DFT results

* a-SiO2 terminated by OH at an areal density of 4.1 nm⁻², band of the O-H stretch of hydrogen-bonded OH bonded to Mo and Si (one mode per cell) at the reacting site before the step O-H* + O-MoOCl3* → (O)2MoOCl2* + HCl (earlier: MoOCl4 binds at O-H and loses Cl as HCl), cell area 1.5 nm²: r²SCAN+rVV10 (remark: such values missed their lab check in r2SCAN+rVV10; one small patch, and a learned potential made the glass; rough for a hydrogen-bonded group) anharmonic wavenumber (Morse estimate) 3246 cm-1
* β-Si3N4(0001) with 6.0 NH2 and 6.0 NH per nm², band of the N-H stretch of weakly hydrogen-bonded NH2 bonded to Hf and Si (the lower in wavenumber of 2 such; one mode per cell) at the reacting site after the step N-H* + HfBr4 → N-HfBr3* + HBr, 1.5 nm² cell: r²SCAN+rVV10 (remark: such values missed their lab check in r2SCAN+rVV10; the product may have lower forms; rough for a hydrogen-bonded group) anharmonic wavenumber (Morse estimate) 3137 cm-1